First-principles data

crystal	space group	case	theory	remark	result	measured
MoWTe4	Cm, no. 8	2D sheet, 3L	vdW-DF2	doubtful	ionization potential 5.0 eV	-
Nb4P4SeS3	C2, no. 5	-	PET-MAD-S 1.6 (machine-learned potential)	-	volume per atom 17 Å³ per atom	-
c-boron phosphide	-	(110) slab, film 9.6 angstroms in thickness	WC	-	ionization potential 5.6 eV	-
MgPb2SeTe2	I4mm, no. 107	(110) slab, film 6.3 angstroms in thickness	DFT (PBEsol)	doubtful: it includes the strain energy of another functional's geometry	specific surface energy 0.2 J/m^2	-
CoSi2 (cobalt disilicide)	-	slab model of the (111) surface, ~9 Å thick, outermost Si replaced by W	optB88-vdW	-	workfunction 4.0 eV	-
Al2BiScO6	R3, no. 146	-	DFT (PBEsol)	-	bulk modulus 169 GPa	-
PbSiC2	P63mc, no. 186	-	DFT (PBE)	-	volume per atom 14 Å³ per atom	-
Co2B (dicobalt boride)	I4/mcm, no. 140	(101) slab, film 6.4 angstroms in thickness	DFT (PBEsol)	-	magnetization M 0.7 Bohr magnetons per atom	-
RhPt2	P-3m1, no. 164	(0001) slab, film 20.4 angstroms in thickness	WC	doubtful: it includes the strain energy of another functional's geometry	specific surface energy 1.9 J/m^2	-
Cs2GeF6 (cesium hexafluorogermanate)	Fm-3m, no. 225	(110) slab, film 6.5 angstroms in thickness	PBE0@PBE	-	calculated band-gap energy 9.0 eV	-
In2Ga2SSe3	Cm	-	PBE+rVV10L	-	conduction-band effective mass 0.11 m0	-
ZrN (zirconium nitride)	P63/mmc, no. 194	(10-10) slab, film 8.2 angstroms in thickness	PBE+rVV10L	-	workfunction 4.1 eV	ZrN (Fm-3m): work function 3.9 eV
RuIrSi4	R-3m	-	DFT (PBE)	-	volume per atom 15 Å³ per atom	-
Zr2Si	I4/mcm	(101) surface, 6.2 Å film	DFT-LDA	doubtful: it includes the strain energy of another functional's geometry	specific surface energy 2.4 J/m^2	-
ZnMgSc4O8	F-43m, no. 216	-	DFT-LDA	-	volume per atom 11 Å³ per atom	-
AlCuLi6	P-6m2, no. 187	silver incorporated on the lithium sublattice (Ag_Li) (site 1 of 2), 8.33% Ag doping	vdW-DF-C09	-	N(E) within ~0.4 eV of EF 0.363 states/eV per atom	-
CoFeCeP2	I-4m2, no. 119	(100) slab, film 7.5 angstroms in thickness	PET-OMat-S (machine-learned potential)	-	specific surface energy 1.4 J/m^2	-
monteponite (cadmium oxide)	-	(001) slab, film 9.4 angstroms in thickness	DFT-LDA	-	specific surface energy 0.9 J/m^2	CdO (Fm-3m): mean surface energy 0.5 J/m² (rough surface enthalpy from heat of dissolution of powder, heat of solution calorimetry)
InBP2	R3m, no. 160	germanium incorporated on the phosphorus sublattice (Ge_P) (4-fold site), 1 out of 14	DFT (PBE)	-	ΔE_sub 1.4 eV	-
NbTaO5	Cm, no. 8	neutral vacancy on the tantalum sublattice (V_Ta), 28-site supercell	DFT (PBE)	doubtful	total magnetic moment per cell 2.936 Bohr magnetons; largest on-site spin moment 0.846 Bohr magnetons	-
CrB-type calcium monosilicide	-	-	PBE+D3(BJ)	-	N(E) within ~0.2 eV of EF 0.439 states/eV per atom	-
Pb2SSe	R-3m, no. 166	(11-20) slab, film 4.3 angstroms in thickness	DFT (PBE)	-	specific surface energy 0.2 J/m^2	-
Bi6Te6Se2S	-	2D sheet	DFT (PBE)	-	ionization potential 5.4 eV	-
Al2SeS	R3m, no. 160	2D sheet, 3L	DFT-LDA	doubtful	EA 4.2 eV	-